Calculated properties

## alpha-quartz SiO2 (space group P3221, #154), phosphorus–hafnium defect pair (P_Si–Hf_Si), charge 0, spin 1/2, about C1 symmetry, nucleus: P with 4 O at 1.58 to 1.73 Å, part of the defect and with the most spin
hybrid DFT (HSE06) results
remark: this charge is never the stable one; the isotropic part lacks core polarization
³¹P isotropic hyperfine interaction a_iso: 3441 MHz
anisotropic part of the ³¹P hyperfine tensor, (A∥ − a_iso)/2: 148 MHz

## MFM capacitor at V = 0 (film: Pca21 Hf0.5Zr0.5O2 (001), both electrodes: TiN (111) with Ti termination), 8 cation planes thick, ordered alloy, rock-salt TiN strained to fit the film, abrupt single-domain model, polarization counted from cubic fluorite, polarized from bottom to top, with one added O atom in the bottom electrode, one per 79 Å², neutral cell, planes counted from the interface that the polarization points away from
r2SCAN+rVV10 results
remark: not checked against measurements; an electrode reconstructed; the defect may be spread over several sites; the film became distorted at an interface
plane-resolved DOS at E = EF in cation plane no. 1: 0.20 per eV per cation
plane-resolved DOS at E = EF in cation plane no. 2: 0.012 per eV per cation
plane-resolved DOS at E = EF in cation plane no. 3: 0.0018 per eV per cation
plane-resolved DOS at E = EF in cation plane no. 4: 0.00031 per eV per cation
plane-resolved DOS at E = EF in cation plane no. 5: 0.0011 per eV per cation
plane-resolved DOS at E = EF in cation plane no. 6: 0.015 per eV per cation

## non-crystalline Ga2O3, O atom (neighbours Ga at 1.81 Å (which has 4 O), Ga at 1.84 Å (4 O), Ga at 1.95 Å (4 O)), no defects, quench #7, broadening = 1 eV, energy calibrated to expt. ZnO peak
r2SCAN with a full core hole results
remark: such values missed their lab check; a learned potential made the glass
photon energy at which the O K-edge absorption cross section first reaches 0.25 Mb: 533.16 eV
spectral centroid Ec of the oxygen K-edge absorption in the range 528 to 548 eV: 538.95 eV
O K-edge XANES peak energy (peak 1 of 3): 534.6 eV
photon energy of O K-edge absorption peak 2 of 3: 536.0 eV
O K-edge absorption peak energy (3rd of 3 peaks): 539.1 eV

## ordered Mg0.5Zn0.5Se (space group P-4m2, #115), arsenic-for-magnesium substitution, ordered phase of the alloy
hybrid DFT (HSE06) results
nearest-neighbour distance dNN of As (neighbour: Se), charge +2: 2.48 Å
arsenic displacement from the lattice site in the +2 charge state: 0.01 Å
nearest-neighbour distance dNN of As (neighbour: Se), charge 0: 2.53 Å
arsenic displacement from the lattice site in the 0 charge state: 0.67 Å
nearest-neighbour distance dNN of As (neighbour: Se), charge -1: 2.54 Å
arsenic displacement from the lattice site in the -1 charge state: 0.89 Å

## monoclinic HfO2, strontium–silicon defect pair (Sr_Hf–Si_Hf), charge -1, spin 1/2, about C1 symmetry, nucleus: O with 3 Hf at 2.05 to 2.12 Å, 2.68 Å from the atom with the most spin
hybrid DFT (HSE06) results
remark: this charge is never the stable one
site-projected net spin of p character (PAW sphere): 0.015 electrons

## SiO2/4H-SiC stack with (0001) and (000-1) interfaces, C atom (bonded to 3 Si at 1.79 Å; 2.2 Å from the defect's centre; 3.9 Å into the 4H-SiC from the interface at the Si face (0001) of 4H-SiC) at a Si vacancy with added 2 H (charge -2; 3.4 Å into the 4H-SiC from the interface at the Si face (0001) of 4H-SiC) in a stack
hybrid DFT (HSE06) results
remark: one small model of the interface
ground-state intrinsic atomic orbital charge q_IAO of C: -1.22 e

## Cu2Al3 (space group P-3m1, #164), isolated 1.84 nm thick (10-10) slab, 16 atomic layers, symmetric Al termination
RPBE on rescaled r2SCAN geometries results
remark: not checked against measurements
per-atom excess energy E_exc vs. bulk (0 K, extra atoms vs. Al metal): 0.114 eV/atom
surface energy per nominal area at 0 K (excess atoms referenced to Al metal): 1.11 J/m^2

## H-passivated Si(100)-2×1 surface made up of H–Si–Si–H dimers, band of the Si-H stretch of SiH bonded to three Si (4 modes per cell) at the reacting site before the step Si-H* + Mo(NtBu)2(NMe2)2 → Si-Mo(NtBu)2(NMe2)* + HNMe2, 1.2 nm² supercell
r2SCAN+rVV10 results
remark: not checked against measurements
IR intensity per cell with the field normal to the surface: 71 km/mol

## hydroxylated α-Al2O3(0001), with 15.3 bridging OH per nm², reaction O-WCl4* + H2O → O-WCl3(OH)* + HCl (co-reactant's ligand exchange; following O-H* + WCl5 → O-WCl4* + HCl; the grafted W is bonded to one O of the surface), 1.37 nm² cell
ωB97M-V//r2SCAN+rVV10 results
remark: not checked against measurements
E_ads before reaction (negative = bound): -0.71 eV
reaction energy ΔE, separated reactants → separated products: 0.23 eV
reaction energy at the most stable site found, from separated reactants to separated products: 0.07 eV
reaction energy ΔE, separated reactants → adsorbed products (before desorption): -0.24 eV
desorption energy of the gas-phase product: 0.46 eV

## gaseous PH(OMe), name: hydrido(methoxo)phosphorus
binary-encounter-Bethe (BEB) theory on G0W0 levels//ωB97X-D3(BJ) results
remark: not checked against measurements
total electron-impact ionization cross section at 10 eV: 0.203 Å²
total electron-impact ionization cross section at 12 eV: 0.594 Å²
total electron-impact ionization cross section at 15 eV: 1.50 Å²
total electron-impact ionization cross section at 20 eV: 3.31 Å²
total electron-impact ionization cross section at 30 eV: 6.06 Å²
total electron-impact ionization cross section at 50 eV: 8.26 Å²

## bare Ir(111), N atom (bonded to 2 C and Hf) of intact adsorbed HfCp(NMe2)3, coverage 0.98 per nm²
PBEsol ΔSCF on r2SCAN+rVV10 geometries results
remark: its lab check passed, but had no case like this; partly dissociated, with a bond stretched by over 18%; the hole is probably overscreened in this small cell; a charge-transfer final state, so the main line may lie higher
N 1s core-level binding energy (CLBE, Fermi-level reference, aligned to one measured peak): 397.80 eV

## reaction Cu(hfac)2* + O* → Cu(hfac)* + CF3C(O)2CHC(CF3)O* on Cu(111), hfac: hexafluoroacetylacetonate
rev-vdW-DF2 results
remark: this method missed its lab check; only an estimate, as no saddle converged
activation barrier with respect to the separately adsorbed reactants: 0.78 eV

## SiH3Cl* → SiH3* + Cl* on TaSi2(10-12), Si-terminated, 7.9 CH3 nm⁻² precoverage, 1.53 nm² surface supercell
harmonic transition-state theory on optB88-vdW//rev-vdW-DF2 results
remark: the same calculation in rev-vdW-DF2 missed its lab check on clean surfaces' barriers; the surface itself rearranges; an adsorbed state may be short-lived; it may split as it lands; the layer has a lower arrangement that the search missed; the barrier may be far too high, as the path may not begin at the reactant's lowest pose; the saddle has no imaginary mode on a rigid slab; further bonds break past the saddle
log10 of the rate constant of the forward reaction in s⁻¹ at 200 °C: 3.1
log10 of the rate constant of the forward reaction in s⁻¹ at 300 °C: 4.7
log10 of the rate constant of the forward reaction in s⁻¹ at 400 °C: 5.9

## Al(CH3)3 adsorbed on the Al-terminated RuAl(100) surface pre-covered by 5.6 Cl nm⁻², 1.07 nm² surface supercell
r2SCAN+rVV10//rev-vdW-DF2 results
remark: the same calculation in rev-vdW-DF2 missed its lab check on clean surfaces; the search may have missed a lower arrangement of the layer
adsorption energy, with more negative values meaning stronger binding: -2.21 eV
weakening of adsorption relative to the clean surface (positive if weaker): -0.50 eV

## reaction Hf(CpH)Cl2* → HfCl2* + CpH* on Hf/N-terminated HfN(100)
r2SCAN+rVV10//rev-vdW-DF2 results
remark: this method puts whole depositions too far uphill
reaction energy with each species adsorbed separately: 0.38 eV

## amorphous 1:3:2 indium-gallium-zinc oxide, Zn atom (bonded to 3 O; to 4 O without the defect; 1.89 Å from the defect) at an O vacancy (charge 0; the missing O was bonded to 2 Ga and 1 Zn; nearest metals Ga at 1.5 Å, Ga at 1.6 Å, Zn at 1.9 Å, Ga at 3.5 Å and Zn at 3.5 Å)
DFT (r2SCAN) results
remark: such values missed their lab check; a learned potential made the glass
⁶⁷Zn quadrupolar coupling constant C_Q: 27.3 MHz
EFG asymmetry parameter η: 0.67